2H-molybdenum ditelluride, +4.5% (0001) biaxial strain by LDA => calculated Eg 0.21 eV [experiment: MoTe2 (P63/mmc): band gap = 1.04 eV (unstrained, layered flake in photodetector)]
TaIrCo2 (P4/mmm), at 10 GPa by PBEsol => calculated Eg 0.00 eV